Simulation summary

PBE barriers and bonds in kinetic Monte Carlo gives Cu deposited on Rh(100) at 330 K and 0.05 ML/s a log10 of the island density in cm⁻² of 12.88 and a share of the seed surface remaining bare after 1 ML of growth of 7.47 %. r2SCAN gives matlockite-type EuOCl a crystal density of 6.33 g cm⁻³, an E_compound − E_competing phases of -88 meV per atom, an energy of cohesion of 5.00 eV atom⁻¹ and a DOS at EF of 0.24 per eV per atom. Experimentally, EuOCl (P4/nmm) has a density of 6.42 g/cm³. r2SCAN gives Na2SnF6 (space group P42/mnm) a magnetization M of 0.00 μB/atom. r²SCAN+rVV10 predicts that AuHg (space group P-3m1) has a magnetization M of 0.00 μB/atom. r2SCAN gives CdP2O6 (space group I-4) a magnetization M of 0.00 μB/atom. HSE06 gives Zn2ThGe4O12 (space group R-3) a theoretical E_gap of 5.23 eV. HSE06 gives 3R-CuAlO2 a theoretical smallest valence-to-conduction band separation at the same k-point of 3.96 eV. r²SCAN+rVV10 predicts that Sn3O4 (space group P21/c) (remark: no self-trapped carrier was found) has a stabilisation energy of the self-trapped hole relative to the delocalised hole of 0.00 eV. r²SCAN+rVV10 predicts that Th3Ni3Sb4 (110) (space group I-43d) (no spin) has a work function Φ of 4.24 eV. r2SCAN gives ordered Hg0.75Zn0.25 (10-10) (space group P63/m) (remark: perhaps lowered by a distortion) a surface formation energy of 0.32 J m-2. r²SCAN+rVV10 predicts that La2ThBi3 (130) (space group Immm) has a work function Φ of 3.29 eV. r²SCAN+rVV10 gives MgTaO2N (001) (space group P21/m) an ionization potential (IP) of 6.95 eV. HSE06 defect energies with mass action predicts that MoSe2, doped with 10^20 cm⁻³ Nb, grown at 1100 °C with anion share 0.7 (remark: in holes, at the solubility limit) has a log10 of the doping limit in cm⁻³ of 20.94. r2SCAN predicts that CsPaO3 (space group Pm-3m) has a shear modulus μ of 73 GPa and an elastic modulus (E) of 187 GPa. r2SCAN predicts that CsRbZnO2 (space group Ima2) has a heat of formation of -1.41 eV atom⁻¹. r²SCAN+rVV10 gives Cs3Bi (space group Fm-3m) a crystal density of 5.15 g cm⁻³, an E_compound − E_competing phases of -108 meV per atom and an energy of cohesion of 1.76 eV atom⁻¹. In experiments on it, the density is 4.92 g/cm³ (β). r2SCAN predicts that NaAlSe2 (space group I4/mcm) has a crystal density of 3.73 g cm⁻³, an E_compound − E_competing phases of 24 meV per atom and an energy of cohesion of 3.64 eV atom⁻¹. VASP (LDA) predicts that Mg displaced from its lattice site in GaSb at +2% strain has a barrier to recombination of 0.262 eV and a relaxation volume of the pair of -13.7 Å³. DD-RSH-CAM, with the vacuum from r²SCAN+rVV10 gives Be2PoTe (11-20) (space group R3m) an ionisation energy (DD-RSH-CAM) of 5.29 eV and a depth of the DD-RSH-CAM conduction band minimum below the vacuum level of 2.84 eV. HSE06 predicts that Na3LaH2O2 (space group R-3m) has a theoretical E_gap of 5.01 eV. r²SCAN+rVV10 predicts that Cs3TeI (space group P21/m) has a heat of formation of -1.42 eV atom⁻¹. HSE06 gives KH4F5 (space group I-42m) a theoretical smallest valence-to-conduction band separation at the same k-point of 9.88 eV. effective-mass theory with HSE06 parameters and dopant level, in ionisation statistics predicts that Si with 9×10¹⁴ cm⁻³ Al at +0.36% strain has a freeze-out temperature Tf of 79.0 K. Our DFT code (PBE, 216 sites) predicts that 3C-SiC:NV⁻ with one back C at an applied strain of (−2, +2, 0)% has an axial zero-field splitting of 1016 MHz and a zero-field splitting parameter E of 176 MHz.